Calculated properties

- aqueous oxidation of the Si-H bond of SiH(CH3)2-H (a cluster model of hydrogen-rich SiC or SiCO) by H2O2, 3 additional explicit waters, etchant concentration 1 mol L⁻¹, via a stepwise oxidation mechanism, not the lowest route located: DLPNO-CCSD(T)/CBS//B3LYP-D4 plus ωB97M-V/SMD solvation (remark: this method missed its lab check) ΔG‡ at 25 °C (maximum rise in G from the reactants or any prior minimum) 168.2 kJ mol⁻¹
- the aqueous cleavage of the Ta-O bond of TaO(OH)2-OTaO(OH)2 (a cluster model of Ta2O5) by two HF, 3 further explicit waters, etchant at 1 mol/L, its parts already together, a path on which the metal first binds the new group: PBE0-D3(BJ)/SMD//B3LYP-D4 (remark: this method missed its lab check; rough, as its top isn't a saddle; the metal has fewer neighbors than in many solids, so may react far more easily than its film; the metal may hold too few waters; ωB97M-V's barriers on metals are below measured ones; forms with a further bridge, which can be much lower, were left out) ΔG‡ at 25 °C (maximum rise in G from the reactants or any prior minimum) 61.3 kJ mol⁻¹, log10 of the per-bond transition state theory rate in s⁻¹ at 25 °C with 1 M preformed etchant complex 2.1
- SiH3-SiH3 as a silicon cluster model, Si-Si bond oxidized by HO2⁻(aq), non-concerted oxidation, 1 mol dm⁻³ etchant, no further explicit water molecules: LC-ωPBE-D3(BJ)/SMD//B3LYP-D4 (remark: this method missed its lab check; with so few waters the barrier may be far off) ΔG‡ at 25 °C (maximum rise in G from the reactants or any prior minimum) 38.9 kJ mol⁻¹, log10 of the pseudo-first-order Eyring rate constant per bond in s⁻¹ at 25 °C and 1 mol/L etchant 6.0
- aqueous cleavage of the Si-N bond of Si(OPO(OH)2)(OH)2-NHSiH3 (a cluster model of nitride in phosphoric acid) by H3PO4 with H3O⁺, with 3 extra water molecules treated explicitly, 1 mol L⁻¹ preassembled etchant, via an associative pathway: ωB97M-V/C-PCM//B3LYP-D4 (remark: this method missed its lab check; ωB97M-V's Si-N barriers are far below those from measured etch rates) ΔG‡ at 25 °C (maximum rise in G from the reactants or any prior minimum) 38.3 kJ mol⁻¹, log10 of the per-bond transition state theory rate in s⁻¹ at 25 °C with 1 M preformed etchant complex 6.1
- Si(SiH3)3-H + H2O2 reaction (aqueous Si-H oxidation, cluster model of Si), 1 explicit waters beyond the reactants, c(etchant) = 1 mol/L, multistep oxidation: LC-ωPBE-D3(BJ)/SMD//B3LYP-D4 (remark: this method missed its lab check) ΔG‡ at 25 °C (maximum rise in G from the reactants or any prior minimum) 177.8 kJ mol⁻¹, log10 of the pseudo-first-order Eyring rate constant per bond in s⁻¹ at 25 °C and 1 mol/L etchant -18.4
- aqueous In(OH)2(H2O)-OIn(OH)2(H2O) + F⁻ reaction (In–O cleavage, In2O3 cluster model), 3 additional explicit H₂O, etchant at 1 mol L⁻¹, path starting with binding of the new group at the metal center: LC-ωPBE-D3(BJ)/SMD//B3LYP-D4 (remark: this method missed its lab check; the metal has fewer neighbors than in many solids, so may react far more easily than its film; the metal may hold too few waters; ωB97M-V's barriers on metals are below measured ones; forms with a further bridge, which can be much lower, were left out) ΔG‡ at 25 °C (maximum rise in G from the reactants or any prior minimum) 35.8 kJ mol⁻¹, log10 of the pseudo-first-order Eyring rate constant per bond in s⁻¹ at 25 °C and 1 mol/L etchant 6.5
- the aqueous cleavage of the Si-O bond of Si(OSiH3)F2-OSiH3 (a cluster model of SiO2) by HF2⁻, no further explicit waters, etchant at 1 mol/L, an alternative to the lowest path found, associative path: PBE0-D3(BJ)/SMD//B3LYP-D4 (remark: this method missed its lab check; rough, as a constrained structure stands in for a saddle; with so few waters the barrier may be far off) ΔG‡ at 25 °C (maximum rise in G from the reactants or any prior minimum) 61.8 kJ mol⁻¹
- Si–Si cleavage step in silicon wet etching by aqueous HF2⁻ with NH4⁺ (cluster model Si(SiH3)2F-SiH3), with 3 extra water molecules treated explicitly, 1 mol L⁻¹ preassembled etchant, via an associative pathway: PBE0-D3(BJ)/SMD//B3LYP-D4 (remark: this method missed its lab check) ΔG‡ at 25 °C (maximum rise in G from the reactants or any prior minimum) 94.1 kJ mol⁻¹, log10 of the per-bond transition state theory rate in s⁻¹ at 25 °C with 1 M preformed etchant complex -3.7
- aqueous-phase Si–H hydrolysis by H2O in the Si(SiH3)3-H cluster model of Si, neat H₂O, direct path not via an adduct, 6 added explicit H₂O: ωB97M-V/C-PCM//B3LYP-D4 (remark: this method missed its lab check) ΔG‡ at 25 °C (maximum rise in G from the reactants or any prior minimum) 155.6 kJ mol⁻¹, log10 of the per-bond transition state theory rate in s⁻¹ at 25 °C in pure H2O -14.5
- the aqueous cleavage of the Si-O bond of Si(OH)F2-OSiH3 (a cluster model of SiO2) by water, 4 further explicit waters, in pure water, associative path: LC-ωPBE-D3(BJ)/SMD//B3LYP-D4 (remark: this method missed its lab check) ΔG‡ at 25 °C (maximum rise in G from the reactants or any prior minimum) 43.6 kJ mol⁻¹, log10 of the per-bond transition state theory rate in s⁻¹ at 25 °C in pure H2O 5.2
- Si-Si bond-breaking attack of HF2⁻(aq) on the SiH(SiH3)2-SiH3 cluster model of silicon, 6 additional explicit water molecules, 1 M etchant, associative mechanism: r2SCAN-D4/SMD//B3LYP-D4 (remark: this method missed its lab check; rough, as its top isn't a saddle) ΔG‡ at 25 °C (maximum rise in G from the reactants or any prior minimum) 136.6 kJ mol⁻¹, log10 of the pseudo-first-order Eyring rate constant per bond in s⁻¹ at 25 °C and 1 mol/L etchant -11.1
- Si-Si bond of the silicon cluster model SiH3-SiH3 undergoing oxidation by H2O2 in aqueous solution, reactants plus 4 explicit H2O, etchant conc. 1 M, multistep oxidative route: ωB97M-V/C-PCM//B3LYP-D4 (remark: this method missed its lab check) ΔG‡ at 25 °C (maximum rise in G from the reactants or any prior minimum) 133.4 kJ mol⁻¹, log10 of the pseudo-first-order Eyring rate constant per bond in s⁻¹ at 25 °C and 1 mol/L etchant -10.6
- NH4⁺-assisted Ge–Si cleavage by aqueous HF2⁻ in the Ge(SiH3)2(OH)-SiH3 model of SiGe, 3 additional explicit water molecules, 1 M preassociated etchant, direct pathway without an adduct, not the lowest pathway found: r2SCAN-D4/SMD//B3LYP-D4 (remark: this method missed its lab check; ωB97M-V's barriers for Ge and SiGe are far above those from measured etch rates) ΔG‡ at 25 °C (maximum rise in G from the reactants or any prior minimum) 143.0 kJ mol⁻¹
- the aqueous cleavage of the Ge-Si bond of GeH2(SiH3)-SiH3 (a cluster model of SiGe) by F⁻, 6 further explicit waters, etchant at 1 mol/L, an alternative to the lowest path found, direct path with no adduct: ωB97M-V/SMD//B3LYP-D4 (remark: this method missed its lab check; rough, as a constrained structure stands in for a saddle; ωB97M-V's barriers for Ge and SiGe are far above those from measured etch rates) ΔG‡ at 25 °C (maximum rise in G from the reactants or any prior minimum) 174.7 kJ mol⁻¹
- cleavage of the Si–O bond by HF in water for the SiF3-OSiH3 cluster model of SiO2, 6 additional explicit water molecules, 1 M etchant, associative mechanism: ωB97M-V/C-PCM//B3LYP-D4 (remark: this method missed its lab check; rough, as its top isn't a saddle) ΔG‡ at 25 °C (maximum rise in G from the reactants or any prior minimum) 47.8 kJ mol⁻¹, log10 of the pseudo-first-order Eyring rate constant per bond in s⁻¹ at 25 °C and 1 mol/L etchant 4.4
- cleavage of the Si–O bond by HF in water for the Si(OH)F2-OSiH3 cluster model of SiO2, 2 additional explicit water molecules, 1 M etchant, associative mechanism: DLPNO-CCSD(T)/CBS//B3LYP-D4 plus ωB97M-V/SMD solvation (remark: this method missed its lab check) ΔG‡ at 25 °C (maximum rise in G from the reactants or any prior minimum) 47.7 kJ mol⁻¹, log10 of the pseudo-first-order Eyring rate constant per bond in s⁻¹ at 25 °C and 1 mol/L etchant 4.4